SrAuZnSi₂ (I4̄m2, tetragonal) by DFT-LDA → DOS within ~0.4 eV of EF 0.236 states/eV per atom
Be₂Ru (P6₃/mmc, hexagonal), neutral Vac_Be (site 2 of 2), supercell size: 36 atoms by DFT (PBEsol) → DOS within ~0.4 eV of EF 0.625 states/eV per atom
SrCuFeCoF₈ (Cmm2, orthorhombic) by TM → DOS within ~0.4 eV of EF 0.354 states/eV per atom, degree of spin polarisation around EF -89.62 %, largest local magnetic moment (spin contribution) 3.958 Bohr magnetons
NiNbP2 (P63/mmc) by DFT (PBEsol) (remark: without LO-TO splitting) → maximum zone-center phonon frequency (no LO-TO splitting) 364 cm^-1
(001)-oriented Si₃C surface (Cmcm, orthorhombic), film 10.0 angstroms in thickness by hybrid DFT (HSE06) (remark: doubtful: it includes the strain energy of another functional's geometry) → surface energy 1.58 J m⁻²
(100)-oriented Y₂Sc₂AlN₅ surface (C2/m, monoclinic), film 18.8 angstroms in thickness by hybrid DFT (HSE06) → theoretical direct gap Eg,dir 0.549 eV
(110)-oriented CaMgLa₂ surface (P4/mmm, tetragonal), film 14.1 angstroms in thickness by HSE03+SOC → DOS within ~0.2 eV of EF 0.799 states/eV per atom
ScInGa2N4 (C2/m), (010) surface, 7.8 Å film by HSE03 → valence band maximum below the vacuum level 4.72 eV
Ti5V3C2N2 (Cm), (010) surface, 6.8 Å film by r2SCAN+rVV10 → magnetization M 0.37 μB/atom
InPbClI2 (Cmcm), sheet, 2 layers by hybrid DFT (HSE06) → electron affinity 2.91 eV
CsP₂H₃O₆ (P1̄, triclinic), S_P (site 2 of 2), site fraction 1/4 by hybrid DFT (HSE06) → theoretical energy separation between the highest filled and lowest empty states 2.419 eV, cell spin magnetic moment 1 Bohr magnetons, largest local magnetic moment (spin contribution) 0.100 Bohr magnetons
Sr₃LaPd₄ (P4/mmm, tetragonal), neutral Vac_La, supercell size: 32 atoms by DFT (r2SCAN) → average outward breathing displacement of the defect's nearest neighbours 0.338 Å, greatest distance moved by any host atom 0.892 Å
Ir₃Zn (Imm2, orthorhombic) by PET-OMat-S (machine-learned potential) → compression modulus 271 GPa
(100)-oriented LaIrGe₂Si surface (I4mm, tetragonal), film 6.6 angstroms in thickness by DFT (PBEsol) (remark: doubtful) → DOS within ~0.2 eV of EF 0.430 states/eV per atom
(010)-oriented SrBiO₂Br surface (P2₁/m, monoclinic), film 4.2 angstroms in thickness by hybrid DFT (HSE06) → electron affinity 2.57 eV
Mg3Nb6O11 (P-3m1), Lu substituting for Mg (6-fold site), 1 in 6 by hybrid DFT (HSE06) (remark: doubtful: it includes the strain energy of another functional's geometry) → ΔE_sub -0.01 eV
NbNiCuAl (F4̄3m, cubic), neutral Al_Nb, 32-site supercell, all Δμ = 0 relative to the elemental phases by r2SCAN+rVV10 → E_form -0.74 eV
HfZr₂MoC₄ (C2/m, monoclinic) by DFT (PBEsol) → DOS within ~0.2 eV of EF 0.340 states/eV per atom, G_Hill 191.4 GPa, VRH-averaged elastic modulus E 464.0 GPa, Voigt-Reuss-Hill Poisson ratio ν_VRH 0.212, polycrystalline longitudinal sound velocity 7.687 km/s, polycrystalline shear wave velocity 4.646 km/s
(100)-oriented Cd₃Zn₃S₄Se₂ surface (C2, monoclinic), film 6.0 angstroms in thickness by DFT (r2SCAN) → surface energy 0.45 J m⁻²
wolframite-type ScTaO₄ by GW (G0W0 from r2SCAN) → optical absorption threshold at 10 per micron 6.287 eV, spectral reflectance at 589 nm 12.47 %, n at 589 nm 2.092, optical constant k at λ = 589 nm 0.000, n at 193 nm 3.220, optical constant k at λ = 193 nm 0.296
KCr₃S₅ (C2/m, monoclinic), neutral Vac_S (site 4 of 5), supercell size: 36 atoms by DFT (r2SCAN) (remark: not the ground state) → cell spin magnetic moment 38 Bohr magnetons, largest local magnetic moment (spin contribution) 3.360 Bohr magnetons
Ga₄Al₂P₄SbAs (Cmmm, orthorhombic) by TPSS → DOS within ~0.4 eV of EF 0.440 states/eV per atom
In₃Al₂NP₄ (Cm, monoclinic) by HSE12+SOC → electron band mass 0.15 mₑ
Hf2ZrAuN (P4/mmm) by MS2 → DOS within ~0.4 eV of EF 0.583 states/eV per atom